Crystal & Space group & System & measured & Theory & Remark & Result \\
\hline
NiPdCoFe$_3$ & No. 156 & - & - & HISS & - & density of states within about 0.2 eV of the Fermi energy 0.346 states/eV per atom; spin polarization ratio near the Fermi energy -44.45 %; largest atomic spin magnetic moment 3.336 Bohr magnetons \\
ZrCo$_2$Si$_2$ & No. 139 & +1.5% biaxial strain parallel to (100) & - & r²SCAN+rVV10 & - & density of states within about 0.2 eV of the Fermi energy 0.446 states/eV per atom \\
iron(II) sulfide (FeS) & No. 194 & at the lattice parameters of VS & unstrained FeS (NiAs type, P63/mmc): ordered moment = 4 μB (for Fe) & r²SCAN+rVV10 & - & density of states within about 0.2 eV of the Fermi energy 0.828 states/eV per atom; average Fermi velocity 3.107 10⁵ m/s; spin polarization ratio near the Fermi energy -19.11 %; largest atomic spin magnetic moment 3.129 Bohr magnetons \\
TiRh$_2$Ge & No. 225 & - & - & PBEsol & - & density of states within about 0.2 eV of the Fermi energy 1.349 states/eV per atom; average Fermi velocity 1.749 10⁵ m/s \\
Ag$_5$Pt$_3$ & No. 65 & - & - & LDA & doubtful & density of states within about 0.2 eV of the Fermi energy 0.419 states/eV per atom \\
Ru$_4$Ti$_3$Mg & No. 166 & -1% biaxial strain parallel to (0001) & - & r²SCAN & - & density of states within about 0.2 eV of the Fermi energy 0.655 states/eV per atom; E(ε) − E(0) 2.737 meV per atom; average in-plane normal stress (+ tensile, − compressive) -3.060 GPa \\
La2TeS & R-3m & - & - & r²SCAN & - & density of states within about 0.2 eV of the Fermi energy 0.344 states/eV per atom; average Fermi velocity 3.714 10⁵ m/s \\
Ba2IrPtSe6 & Fm-3m & at 6 GPa & - & r²SCAN & - & density of states within about 0.2 eV of the Fermi energy 1.012 states/eV per atom \\
NbMo3CN3 & P3m1 & - & - & PBEsol & - & density of states within about 0.2 eV of the Fermi energy 0.334 states/eV per atom \\
Nb$_2$RhIrBa$_2$F$_2$ & No. 115 & - & - & rev-vdW-DF2 & - & density of states within about 0.2 eV of the Fermi energy 0.947 states/eV per atom \\
W$_2$VTa & No. 225 & - & - & vdW-DF2 & - & density of states within about 0.2 eV of the Fermi energy 0.893 states/eV per atom; average Fermi velocity 5.451 10⁵ m/s \\
Sn$_2$AgAuNi & No. 156 & - & - & OFR2 & - & density of states within about 0.2 eV of the Fermi energy 0.325 states/eV per atom \\